First-principles data

Q: What does DFT-PBEsol give for ordered NbGa₀.₅Al₁.₅ in R3̄m (under 6 GPa pressure)?
A: The density of electronic states g(E) within roughly 0.2 eV on either side of the Fermi level is 0.545 states/eV per atom.

Q: What does DFT-PBEsol give for PdIn₂ in I4/mcm (remark: without LO-TO splitting)?
A: The highest-frequency Γ mode without LO–TO splitting is 208 cm⁻¹.

Task: estimate the DFT-HSE06 result for V2Co3Ni in Cmmm (at 5 GPa).
Answer: density of electronic states g(E) within roughly 0.2 eV on either side of the Fermi level 0.658 states/eV per atom

Task: estimate the HISS result for Mg₂Cd₂Zn₂SeS₅ in P1.
Answer: conduction-band effective mass 0.22 m_0

Task: estimate the GLLB-SC result for ordered Mo₀.₂₅W₀.₇₅Se₂ in P6̄m2.
Answer: calculated smallest direct gap 2.037 eV

Task: estimate the DFT-r2SCAN result for alpha-NbPd₃ (strained +5.4% in shear between [110] and [001]).
Answer: ⟨d_NN⟩ 2.744 Å, shortest center-to-vertex distance in the Pd coordination polyhedron 2.742 Å and longest Pd bond length in the first coordination shell 2.855 Å

Task: estimate the DFT (LDA) result for Al₃PAs₂ in I4̄m2 (remark: doubtful: it includes the strain energy of another functional's geometry).
Answer: formation energy per atom -0.5 eV/atom

Q: What does ωB97X give for BaLaNO in R3m?
A: The average volume per atom is 20 A^3/atom.

Task: estimate the r²SCAN+rVV10 result for NbSnS₄ in P2/m.
Answer: calculated band-gap energy 0.0 eV

Task: estimate the DFT-r2SCAN result for Ag₂ScGe in P4/mmm.
Answer: average volume per atom 18 A^3/atom

Task: estimate the r²SCAN+rVV10 result for HfWMo₂Te₈ in C2 (remark: doubtful: the cell and its end members may not have kept one structure).
Answer: alloy formation enthalpy from the Cmm2 parent compounds WMoTe₄ and HfMoTe₄ 25.36 meV per atom

Q: What does DFT-PBEsol give for MgCd₇SSe₇ in P3m1?
A: The K_0 is 52 GPa.